Simulation summary

1. wurtzite GaN alloyed with La at 8.33% of the cation sites, (0001) film at +3% biaxial strain, one quasi-random Ga44La4N48 cell: LDA (remark: the same calculation in r2SCAN+rVV10 missed its lab check) ε_∞ perpendicular to c 6.46, ε_∞ parallel to c 6.38
2. wurtzite GaN alloyed with Sc at 16.7% of the cation sites, (0001) film at -2% biaxial strain, one quasi-random Ga40Sc8N48 cell: r2SCAN (remark: the same calculation in r2SCAN+rVV10 missed its lab check) ε_∞ perpendicular to c 5.48, ε_∞ parallel to c 5.74
3. wurtzite Al0.67Sc0.33N with B on 16.7% of the cation sites, (0001) film at -1% biaxial strain, one quasi-random Al24Sc16B8N48 cell: PBEsol (remark: the same calculation in r2SCAN+rVV10 missed its lab check) ε_∞ perpendicular to c 5.81, ε_∞ parallel to c 5.93
4. wurtzite Al0.75Sc0.25N with Mg on 4.17% of the cation sites and Si on 4.17% of the cation sites, stress-free, one quasi-random Al32Sc12Si2Mg2N48 cell: LDA (remark: the same calculation in r2SCAN+rVV10 missed its lab check) ε_∞ perpendicular to c 5.15, ε_∞ parallel to c 5.42
5. wurtzite AlN with Lu on 33.3% of the cation sites, (0001) film at -1% biaxial strain, one quasi-random Al32Lu16N48 cell: r2SCAN+rVV10 (remark: this method missed its lab check) ε_∞ perpendicular to c 5.02, ε_∞ parallel to c 5.18
6. wurtzite AlN with Zn on 25% of the cation sites and Ge on 25% of the cation sites, stress-free, one quasi-random Al24Zn12Ge12N48 cell: r2SCAN+rVV10 (remark: this method missed its lab check) ε_∞ perpendicular to c 4.97, ε_∞ parallel to c 5.16
7. Li-Si co-doped wurtzite AlN with 2.08% Li and 4.17% Si on the cation sites, stress-free, one quasi-random Al45Si2LiN48 cell: r2SCAN (remark: the same calculation in r2SCAN+rVV10 missed its lab check) ε_∞ perpendicular to c 4.19, ε_∞ parallel to c 4.38
8. Ca-substituted wurtzite Al₀.₆₇Sc₀.₃₃N, 12.5% on cation sites, with 4.17% of N sites vacant to compensate, stress-free, one quasi-random Al26Sc16Ca6N46 cell: r2SCAN+rVV10 (remark: this method missed its lab check) ε_∞ perpendicular to c 5.19, ε_∞ parallel to c 5.49
9. wurtzite Zn0.67Mg0.33O with S on 4.17% of the anion sites, stress-free, one quasi-random Zn32Mg16O46S2 cell: HSE06 (remark: the same calculation in r2SCAN+rVV10 missed its lab check) ε_∞ perpendicular to c 3.43, ε_∞ parallel to c 3.50
10. Sr-Zr co-doped wurtzite GaN with 12.5% Sr and 12.5% Zr on the cation sites, stress-free, one quasi-random Ga36Sr6Zr6N48 cell: r2SCAN+rVV10 (remark: this method missed its lab check) ε_∞ perpendicular to c 6.04, ε_∞ parallel to c 6.16
11. wurtzite AlN alloyed with Lu at 16.7% of the cation sites, (0001) film at +3% biaxial strain, one quasi-random Al40Lu8N48 cell: r2SCAN (remark: the same calculation in r2SCAN+rVV10 missed its lab check) ε_∞ perpendicular to c 4.67, ε_∞ parallel to c 4.84
12. wurtzite AlN alloyed with La at 33.3% of the cation sites, (0001) film at +2% biaxial strain, one quasi-random Al32La16N48 cell: PBEsol (remark: the same calculation in r2SCAN+rVV10 missed its lab check) ε_∞ perpendicular to c 6.66, ε_∞ parallel to c 6.59
13. wurtzite AlN alloyed with B at 4.17% of the cation sites, (0001) film at +1% biaxial strain, one quasi-random Al46B2N48 cell: r2SCAN (remark: the same calculation in r2SCAN+rVV10 missed its lab check) ε_∞ perpendicular to c 4.25, ε_∞ parallel to c 4.41
14. Zn-Si co-doped wurtzite Al₀.₆₇Sc₀.₃₃N with 8.33% Zn and 8.33% Si on the cation sites, stress-free, one quasi-random Al24Sc16Si4Zn4N48 cell: PBEsol (remark: the same calculation in r2SCAN+rVV10 missed its lab check) ε_∞ perpendicular to c 5.60, ε_∞ parallel to c 5.93
15. Ca-substituted wurtzite AlN, 6.25% on cation sites, with 2.08% of N sites vacant to compensate, stress-free, one quasi-random Al45Ca3N47 cell: r2SCAN+rVV10 (remark: this method missed its lab check) ε_∞ perpendicular to c 4.39, ε_∞ parallel to c 4.60
16. wurtzite Al0.75Sc0.25N with Y on 16.7% of the cation sites, (0001) film at -2% biaxial strain, one quasi-random Al28Sc12Y8N48 cell: LDA (remark: the same calculation in r2SCAN+rVV10 missed its lab check) ε_∞ perpendicular to c 5.68, ε_∞ parallel to c 5.87
17. Ca-Ta co-doped wurtzite GaN with 16.7% Ca and 8.33% Ta on the cation sites, stress-free, one quasi-random Ga36Ca8Ta4N48 cell: PBEsol (remark: the same calculation in r2SCAN+rVV10 missed its lab check) ε_∞ perpendicular to c 6.32, ε_∞ parallel to c 6.45
18. wurtzite GaN alloyed with Yb at 25% of the cation sites, stress-free, one quasi-random Ga36Yb12N48 cell: HSE06 (remark: the same calculation in r2SCAN+rVV10 missed its lab check) ε_∞ perpendicular to c 5.38, ε_∞ parallel to c 5.49
19. wurtzite AlN with Zn on 8.33% of the cation sites and Ti on 8.33% of the cation sites, stress-free, one quasi-random Al40Zn4Ti4N48 cell: r2SCAN+rVV10 (remark: this method missed its lab check) ε_∞ perpendicular to c 4.70, ε_∞ parallel to c 5.10
20. wurtzite Al0.75Sc0.25N with Ga on 16.7% of the cation sites, (0001) film at -1% biaxial strain, one quasi-random Al28Sc12Ga8N48 cell: LDA (remark: the same calculation in r2SCAN+rVV10 missed its lab check) ε_∞ perpendicular to c 5.31, ε_∞ parallel to c 5.56
21. scandium-doped wurtzite AlN, 41.7% of cation sites, column-ordered along the c direction, stress-free, Al28Sc20N48 cell: HSE06 (remark: the same calculation in r2SCAN+rVV10 missed its lab check) ε_∞ perpendicular to c 4.89, ε_∞ parallel to c 5.10
22. wurtzite Ga₀.₇₅Sc₀.₂₅N alloyed with Al at 8.33% of the cation sites, stress-free, one quasi-random Ga32Sc12Al4N48 cell: PBEsol (remark: the same calculation in r2SCAN+rVV10 missed its lab check) ε_∞ perpendicular to c 6.03, ε_∞ parallel to c 6.23
23. wurtzite Zn0.67Mg0.33O with Ce on 2.08% of the cation sites and compensating vacancies on 2.08% of the cation sites, stress-free, one quasi-random Zn30Mg16CeO48 cell: r2SCAN (remark: the same calculation in r2SCAN+rVV10 missed its lab check) ε_∞ perpendicular to c 3.71, ε_∞ parallel to c 3.78
24. Zn₀.₆₇Mg₀.₃₃O in the wurtzite structure with 4.17% of its O atoms removed without charge compensation, stress-free, one quasi-random Zn32Mg16O46 cell: r2SCAN+rVV10 (remark: this method missed its lab check) ε_∞ perpendicular to c 3.85, ε_∞ parallel to c 3.96
25. wurtzite-structure AlN with 6.25% cation-site occupancy by hafnium and 2.08% charge-compensating metal-site vacancies, (0001) film at -2% biaxial strain, one quasi-random Al44Hf3N48 cell: r2SCAN (remark: the same calculation in r2SCAN+rVV10 missed its lab check) ε_∞ perpendicular to c 4.35, ε_∞ parallel to c 4.58
26. Zn-Ti co-doped wurtzite GaN with 8.33% Zn and 8.33% Ti on the cation sites, (0001) film at -2% biaxial strain, one quasi-random Ga40Zn4Ti4N48 cell: r2SCAN+rVV10 (remark: this method missed its lab check) ε_∞ perpendicular to c 5.65, ε_∞ parallel to c 6.09
27. wurtzite Al₀.₆₇Sc₀.₃₃N alloyed with La at 8.33% of the cation sites, (0001) film at +3% biaxial strain, one quasi-random Al28Sc16La4N48 cell: r2SCAN (remark: the same calculation in r2SCAN+rVV10 missed its lab check) ε_∞ perpendicular to c 5.47, ε_∞ parallel to c 5.66
28. Li-Zr co-doped wurtzite GaN with 12.5% Li and 25% Zr on the cation sites, stress-free, one quasi-random Ga30Zr12Li6N48 cell: LDA (remark: the same calculation in r2SCAN+rVV10 missed its lab check) ε_∞ perpendicular to c 6.53, ε_∞ parallel to c 6.83
29. wurtzite-structure GaN with 12.5% cation-site occupancy by hafnium and 4.17% charge-compensating metal-site vacancies, stress-free, one quasi-random Ga40Hf6N48 cell: HSE06 (remark: the same calculation in r2SCAN+rVV10 missed its lab check) ε_∞ perpendicular to c 5.25, ε_∞ parallel to c 5.39
30. Zn-Hf co-doped wurtzite GaN with 25% Zn and 25% Hf on the cation sites, stress-free, one quasi-random Ga24Zn12Hf12N48 cell: r2SCAN+rVV10 (remark: this method missed its lab check) ε_∞ perpendicular to c 6.11, ε_∞ parallel to c 6.29
31. Mg-Si co-doped wurtzite GaN with 16.7% Mg and 16.7% Si on the cation sites, (0001) film at +2% biaxial strain, one quasi-random Ga32Mg8Si8N48 cell: r2SCAN+rVV10 (remark: this method missed its lab check) ε_∞ perpendicular to c 5.16, ε_∞ parallel to c 5.21
32. wurtzite AlN with Zn on 25% of the cation sites and Sn on 25% of the cation sites, stress-free, one quasi-random Al24Zn12Sn12N48 cell: r2SCAN (remark: the same calculation in r2SCAN+rVV10 missed its lab check) ε_∞ perpendicular to c 5.53, ε_∞ parallel to c 5.79